First-principles data

Task: estimate the r2SCAN result for beryllium interstitial in amorphous Ti₄₂Si₈N₅₀ (largest-void insertion with ionic relaxation, mean of the per-site values) (remark: this method missed its lab check; a learned potential made the glass; single hops understate the barrier to diffusion).
Answer: barrier of the easiest single hop 0.98 eV and solution energy at the easiest hop's saddle (against bulk Be) 0.44 eV

Q: What does PBEsol give for polar orthorhombic (Pca21) ZrO2 with Ga on 6.25% of the cation sites and compensating vacancies on 1.56% of the O sites ((001) film at -2% biaxial strain, one quasi-random Zr30Ga2O63 cell, uniform polarization reversal with the polar and spacer layers swapping roles) (remark: not checked against measurements)?
A: The energy of the reversed state relative to the start, with the dopants left in place is 28.9 meV per formula unit and the spontaneous polarization (half the charge switched along c) is 50.4 μC/cm².

Q: What does r2SCAN+rVV10//rev-vdW-DF2 give for CH3 adsorbed on Si-terminated IrSi(011) (axes b < a < c) precovered with 19.1 Ir per nm² (1.57 nm² cell) (remark: the same calculation in rev-vdW-DF2 missed its lab check on clean surfaces; an adsorbed state may be short-lived)?
A: The adsorption energy (negative if bound) is -2.57 eV and the change in adsorption energy from the clean surface (positive if weaker) is 0.15 eV.

Task: estimate the DD-RSH-CAM result for a Pd atom occupying an As lattice site in As₂Se₃ in C2/m, no. 12 (at the 4i position with 3 Se nearest neighbours at 2.47 Å on average) (remark: this method missed its lab check).
Answer: highest stable charge 1 e

Task: estimate the harmonic transition-state theory on RPBE//rev-vdW-DF2 result for SiH₂I₂(ads) → SiH₂I(ads) + I(ads) on Si-terminated tetragonal WSi₂(112), CO-precovered at 9.6 nm⁻² (in-plane cell area 1.24 nm²) (remark: the surface itself rearranges; the layer rearranges into a lower form than its reference; an adsorbed state may be short-lived; the layer has a lower arrangement that the search missed; the barrier may be too high, as the path starts above the reactants' lowest state; counts from the reactant's rearranged layer; the top may be too high, as its layer is in a higher form than the reactant's; the search may have missed a lower arrangement of the layer; may include a further rebuilding of the surface; the layer is metastable; only an estimate, as no saddle converged; the reactant is unbound in this method, so this means little).
Answer: log10 of the forward rate constant in s⁻¹ (200 °C) -4.8, log10 of the forward rate constant in s⁻¹ (300 °C) -1.5 and log10 of the forward rate constant in s⁻¹ (400 °C) 0.8

Task: estimate the PBE0-D3(BJ)//ωB97X-D3(BJ) result for the ligand redistribution MoI₄(g) + SiH(CH₃)₃(g) → MoHI₃(g) + SiI(CH₃)₃(g) (remark: not checked against measurements).
Answer: activation enthalpy at 298 K (from separated reactants, triplet path) 58.4 kJ/mol

Task: estimate the RPBE molecular dynamics result for one impact of a neutral 25 eV Xe atom on p(2×1)-O/Mo(110) with O at 0.5 ML in 3-fold hollow sites (incident along the normal, on a line that passes 0.97 Å from Mo 0.1 Å below the top and 1.70 Å from Mo at the top, slab at 0 K) (remark: not checked against measurements; one trajectory, not a mean).
Answer: number of the slab's bonds left broken (between the atoms that remain, after relaxing) 1 and number of new bonds in the slab (between the atoms that remain, after relaxing) 1

Task: estimate the PBEsol on HSE06 geometries result for the S-C pair (S(O)–C(Si)) in α-quartz SiO₂ (charge -1, spin 1/2, about C1 symmetry, nucleus: Si with 4 O at 1.60 to 1.62 Å, 2.71 Å from the atom with the most spin) (remark: a lower, rearranged state exists; the isotropic part lacks core polarization).
Answer: isotropic ²⁹Si hyperfine coupling a -10.5 MHz and axial ²⁹Si hyperfine coupling b (A∥ = a + 2b) -2.10 MHz

Q: What does PW6B95-D3(BJ)//ωB97X-D3(BJ) give for the product adduct in the gas-phase ligand-exchange reaction of RuF₅ with GeH₄ to give RuHF₄ and GeH₃F (total spin 3/2) (remark: not checked against measurements)?
A: The enthalpy at 298 K relative to the separated reactants is -199.3 kJ/mol.

Task: estimate the LAK on r2SCAN+rVV10 geometries result for 2H-MoS₂ (space group P63/mmc) with Sn replacing 4.17% of the Mo atoms (7.7×10²⁰ cm⁻³) (bulk vdW solid, neutral dopant array, undoped-host lattice parameters from r2SCAN+rVV10, site point group mm2, SOC off) (remark: not checked against measurements; another form is close in energy, and other methods may prefer it).
Answer: shift of the conduction band edge on doping (aligned at the host's cores) -0.008 eV, spectral weight kept by the conduction band edge 83 %, share of the conduction band edge on Sn 0.9 % and spin splitting of the conduction band edge (minority minus majority) 0.094 eV

Task: estimate the r2SCAN+rVV10//rev-vdW-DF2 result for cyclo[C(CH₂CH₃)(SiI₂)CHCHCHCH](ads) → EtCp(ads) + SiI₂(ads) on NiSi(010) with Ni/Si termination (b < a < c setting) (remark: not checked against measurements).
Answer: reaction energy (each species adsorbed separately) -0.57 eV

Q: What does HSE06 ΔSCF give for a Zn atom (bonded to 3 O at 1.97 to 2.16 Å and 1 Zn at 2.81 Å; 1.8 Å from the defect's centre; 2.9 Å into the amorphous InGaZn4O7 from the interface) at an O vacancy (charge 0; 2.2 Å into the amorphous InGaZn4O7 from the interface) in a stack of amorphous Al2O3 on amorphous InGaZn4O7 (remark: atoms' shifts narrowly missed their lab check; one small model of the interface)?
A: The core-level Zn 2p binding-energy shift (relative to the mean line inside the amorphous InGaZn4O7 without the defect) is 0.56 eV.